LiSr₃IrO₆ (space group R-3c, no. 167), Co substitutional on Ir, 1-in-4 replacement by DFT (r2SCAN) (remark: doubtful: the run may have ended in a false, metastable or unconverged electronic or spin state) => mean distance from the doped site to its 6 nearest neighbours 1.940 Å
palmierite-type Ba₃P₂O₈, Sc substitutional on Ba (6-fold site), doped with 8.33% scandium by hybrid DFT (HSE06) (remark: doubtful: the cells may differ in a second way, such as a distortion that only some of them made, so their differences needn't come from the stated change) => mean distance from the doped site to its 6 nearest neighbours 2.449 Å
cubic perovskite BaFeO₃, Cu substitutional on Fe, 1-in-7 replacement by DFT (r2SCAN) (remark: doubtful) => mean distance from the doped site to its 6 nearest neighbours 2.090 Å
double perovskite Ba₂MgMoO₆, Au substitutional on Mg, 1-in-4 replacement by DFT (r2SCAN) (remark: doubtful: two programs disagree under PBEsol) => mean distance from the doped site to its 6 nearest neighbours 2.209 Å
2H-SnS2 (space group P-3m1), B substituting for Sn, 1 in 9 by r2SCAN+D3(BJ) => mean distance from the doped site to its 6 nearest neighbours 2.359 Å, change in volume per atom -1.431 %
ZrWMo2S8 (space group P3m1), La substituting for Zr, 1 in 4 by r2SCAN+rVV10 (remark: doubtful: the cells may differ in a second way, such as a distortion that only some of them made, so their differences needn't come from the stated change) => mean distance from the doped site to its 6 nearest neighbours 2.769 Å
Y₆Sb₂As₃Te (space group P-1, no. 2), W substitutional on Sb, 1-in-6 replacement by DFT (PBEsol) (remark: doubtful: the result may have an error that comes from the set-up or the analysis) => mean distance from the doped site to its 6 nearest neighbours 2.961 Å
HfZrCS (space group P-6m2, no. 187), F substitutional on C, 1-in-8 replacement by DFT (r2SCAN) (remark: doubtful: a label or description may not fit the structure that was computed) => mean distance from the doped site to its 6 nearest neighbours 2.457 Å